DFT results

With r²SCAN+rVV10, we obtain for Ga1 Ni1 O6 Si1 Sn1 [R3] (remark: doubtful: it includes the strain energy of another functional's geometry) an E_f of -1.89 eV per atom.
With DFT (PBEsol), we obtain for neutral antisite Sc on the Pb sublattice in O6 Pb2 Ru1 Sc1 [P2_1/c] (40 atoms/cell) (remark: not the ground state) an average outward breathing displacement of the defect's nearest neighbours of -0.186 Å and a largest atomic shift in the host crystal of 0.451 Å.
With DFT (PBEsol), we obtain for Ru2PN3 [Pm] a cell volume per atom of 10.1 Å^3/atom.
With DFT (PBEsol), we obtain for Sc on the Ta site in Ir2 Si2 Ta1 Zr1 [P2_1/m] (site fraction 1/4) an electronic DOS in a window of about ±0.4 eV centered on the Fermi energy of 0.496 states/eV per atom.
Calculations on Al2 Ca2 F2 Ge1 O8 Si1 [C2] with PBE0 yield a Voigt–Reuss–Hill shear modulus of 74.96 GPa, a Young's modulus E in the Hill approximation of 188.4 GPa, a highest Γ-point phonon frequency of the simulation cell of 940.1 cm⁻¹, an energy of mixing ΔE_mix (reference states: CaAlSiO4F and CaAlGeO4F, both in space group C2/c) of 3.679 meV/atom, a Poisson's ratio (Voigt–Reuss–Hill average) of 0.257 and a longitudinal sound velocity v_l (polycrystalline) of 7.828 km/s.
With r2SCAN meta-GGA, we obtain for Hf1 S6 Se2 Sn3 [C2/m] an a of 12.82 Å, a unit cell dimension b of 7.512 Å and a c-axis length of 7.395 Å.
Calculations on Ba2Sr2SnS5 [Cm] with r2SCAN meta-GGA yield an average distance from Sr to its 6 nearest neighbors of 3.051 Å and an average distance from Ba to its 6 nearest neighbors of 3.148 Å.
With HSE06 hybrid DFT, we obtain for a neutral Ge vacancy (site 4 of 10) in Ge10Si5C [P1] (32-atom cell) an electronic DOS in a window of about ±0.4 eV centered on the Fermi energy of 0.084 states/eV per atom.
Calculations on Al1 Ga2 In1 O6 [C2/c] with DFT (PBEsol) yield an E_f of -2.12 eV per atom.
Calculations on Li on the Nb site in wolframite-type scandium orthoniobate [P2/c] (site fraction 1/4) with r2SCAN meta-GGA yield a total magnetic moment per cell of 4 Bohr magnetons and a maximum site-projected spin moment of 0.725 Bohr magnetons.
With r²SCAN+rVV10, we obtain for Cl on the Br site (4-fold site) in Br4 Fe1 Na2 [Cmmm] (site fraction 1/16) a total magnetic moment per cell of 16 Bohr magnetons and a maximum site-projected spin moment of 3.628 Bohr magnetons.
With r2SCAN meta-GGA, we obtain for a (100)-oriented Cr1 F8 Mn2 Sr1 surface [Cmmm] (film thickness 10.5 Å) (remark: not the ground state) a calculated band-gap energy of 0.78 eV.
With DFT (PBEsol), we obtain for Cu3 Ni4 [I4/mmm] a magnetic moment per atom of 0.23 Bohr magnetons per atom.
With r²SCAN+rVV10, we obtain for Al substituting for Zn in Mg2ZnBN3 [P63/mmc] (1 in 6) an energy of substitution of -0.54 eV.
Calculations on Co1 La1 Zn1 [P-62m] with SevenNet-l3i5 (machine-learned potential) yield an E_f of -0.20 eV per atom.
Calculations on magnesium orthogermanate (Mg2GeO4) [Fd-3m] with HSE06 hybrid DFT yield a Voigt–Reuss–Hill shear modulus of 109.7 GPa, a Young's modulus E in the Hill approximation of 273.6 GPa, an elastic modulus C11 of 298.9 GPa, an elastic modulus C12 of 120.6 GPa, an elastic modulus C44 of 126.0 GPa and a Poisson's ratio (Voigt–Reuss–Hill average) of 0.247. In experiments on it, the shear modulus is 110 GPa (spinel, single crystal, 298 K), the C11 is 300 GPa (spinel, single crystal, 298 K), the C12 is 118 GPa (spinel, single crystal, 298 K) and the C44 is 126 GPa (spinel, single crystal, 298 K).
Calculations on UV2O6 [P-31m] with PBEsol+U yield a maximum site-projected spin moment of 1.416 Bohr magnetons.
Calculations on a neutral missing La atom (next to 1 In and 5 Te) in In1 La5 Te4 [I4/m] (pure-element reservoirs, 30-atom supercell) with DFT (PBEsol) yield a defect formation energy of 2.61 eV.
Calculations on Fe1 Pd6 Y1 [P4/mmm] with r²SCAN+rVV10 yield an electronic DOS in a window of about ±0.4 eV centered on the Fermi energy of 0.614 states/eV per atom, a spin polarization P close to the Fermi level of -17.54 % and a maximum site-projected spin moment of 3.631 Bohr magnetons.
Calculations on BaCaCdPAs [Cmc21] with r2SCAN meta-GGA yield a hole effective mass (harmonic mean over directions) of 0.439 mₑ, a Voigt–Reuss–Hill shear modulus of 29.18 GPa, a Young's modulus E in the Hill approximation of 72.23 GPa, a Poisson's ratio (Voigt–Reuss–Hill average) of 0.238, a longitudinal sound velocity v_l (polycrystalline) of 4.228 km/s and a transverse acoustic velocity v_T in polycrystalline form of 2.480 km/s.
With HSE06 hybrid DFT, we obtain for a neutral H interstitial defect in Nb4 Ru1 [P-1] (35 atoms/cell) an electronic DOS in a window of about ±0.4 eV centered on the Fermi energy of 0.570 states/eV per atom.
With r2SCAN meta-GGA, we obtain for Sn on the Mg site in La2 Mg1 Y1 [C2/m] (site fraction 1/8) an a of 7.598 Å, a unit cell dimension b of 7.601 Å, a c-axis length of 9.861 Å, an average bond length at the dopant site (12 nearest neighbors) of 3.514 Å and a relative change in volume per atom of -0.251 %.
Calculations on La1 Rh1 Sb2 [P4/nmm] with MACE-MPA-0 (machine-learned potential) yield a cell volume per atom of 25.7 Å^3/atom.
With MACE-MPA-0 (machine-learned potential), we obtain for As1 Ba1 Hf1 O8 P1 [Cm] an E_f of -2.73 eV per atom.